crystal  symmetry  system  method  remark  result
Ba3Sc2F12  P4/mbm  -  HSE06  -  calculated direct band gap 8.61 eV; calculated E_gap with SO coupling 8.60 eV
Cu2CdSiSe2S2  C2  -  Boltzmann equation in r²SCAN  -  fraction of the phonon thermal conductivity carried by interband tunneling at 300 K (r2SCAN BTE) 2.97 %; κ_L anisotropy (max/min) at 300 K from the r²SCAN phonon BTE 1.21; minimum over directions of the lattice thermal conductivity κ_l at 300 K from r2SCAN Boltzmann transport 2.90 W/(m K); average relative linewidth ⟨Γ/ω⟩ at 300 K from the r2SCAN phonon Boltzmann equation 3.40 %; isotropic average of the lattice thermal conductivity at 300 K at the r2SCAN level 3.3 W/(m K)
HgBe3I4Br4  Cc  -  r2SCAN  -  K_0 1 GPa
NH4ZnF3  P-4m2  (110) face  r²SCAN+rVV10  -  E_surf 0.58 J/m2
Au5CdSi  Cm  -  r2SCAN  -  cell volume per atom 18.0 Å^3/atom
BaHf(BO3)2  R-3  -  r²SCAN, of the electrons alone, at long wavelengths  -  n_max − n_min 0.132; n 1.787
NaTl2LaS3  P21/m  -  r²SCAN+rVV10  -  shear modulus μ 13.8 GPa; modulus of elasticity 35.1 GPa
MgGe3O6  P312  -  r2SCAN  -  shear modulus μ 66 GPa; modulus of elasticity 169 GPa
anti-bixbyite Be3P2  -  -  HSE06  -  cell volume per atom 13.1 Å^3/atom
Ca2Ge3Cl2F12  P1  -  HSE06  -  calculated direct band gap 5.50 eV
AlReO4  Cmmm  -  r2SCAN  -  site magnetic moment (max.) 0.25 μ_B; magnetic polarization J 0.00 T; absolute spin polarisation at the Fermi level 0.00 %; E(lowest non-FM order) − E(FM) -366 meV per magnetic atom
LiMgSc6Zr4N12  Fmm2  spin-orbit: if heavy  r2SCAN  -  electrical resistivity due to phonon scattering at 300 K in the direction of highest conductivity (r²SCAN plus any spin-orbit coupling correction) 23.80 μΩ·cm; ρ_max/ρ_min over directions (r2SCAN, SOC-corrected where applicable) 1.57; r2SCAN Ziman electron-phonon resistivity at 77 K, SOC-corrected where applicable 1.35 μΩ·cm; phonon-limited temperature coefficient of resistivity α (300 K) 0.512 % per K; Drude relaxation time at 300 K (r2SCAN, with any spin-orbit correction) 20.0 fs; ω_p (r2SCAN + SOC correction, if any) 2.83 eV
Sr2WO5  P2_12_12_1  -  r²SCAN+U  -  cell volume per atom 13.8 Å^3/atom
HgSi2O5  P2_1/c  -  r2SCAN  -  E_f -2.33 eV atom⁻¹
TaVO4  I4_1md  -  Boltzmann equation in r²SCAN+U  -  proportion of κ_lat due to intermode phonon tunnelling at 300 K (Boltzmann transport, r²SCAN+U) 4.52 %; average phonon linewidth-to-frequency ratio at 300 K from the Boltzmann transport equation with r2SCAN+U 1.73 %
Ag2NiGa2Te5  C2  -  HSE06  -  site magnetic moment (max.) 1.45 μ_B; magnetic polarization J 0.00 T; E(lowest non-FM order) − E(FM) -15 meV per magnetic atom
PrSb3S6  P2_1/m  -  HSE06  4f levels left out  calculated VBM–CBM gap 1.52 eV
K8TaMo7O24  P4/mmm  -  r2SCAN  -  solar-weighted absorptance of a planar surface 41 %; visible light transmission (VLT) at 10 nm film thickness 97 %; Q_LSP (−ε′/ε″) at 633 nm 2.15; reflectance at 633 nm 64 %; 633 nm reflectivity contrast between light polarizations 10 points; ⟨ε_2^inter⟩ (λ = 800–2500 nm) 6.3
Y2RhTa3O6F12  P-3  -  HSE06  -  calculated VBM–CBM gap 4.69 eV
Lu2O2(SO4)  C2/c  (310) face  r2SCAN  -  E_surf 0.72 J/m2
(SOF3)(BF4)  P3m1  -  the Bethe-Salpeter equation for an X-ray absorption spectrum (on r²SCAN's bands)  -  σ_abs at the first S K-edge XAS peak (BSE) 1.33 Mb
Te7S2  C2  -  HSE06  -  calculated VBM–CBM gap 1.08 eV
Na2GeS3  Aea2  -  G0W0 with spin-orbit coupling  -  calculated VBM–CBM gap 4.44 eV
Ti2InP  P6_3/mmc  (10-10) face  r2SCAN  -  E_vac − E_F 4.09 eV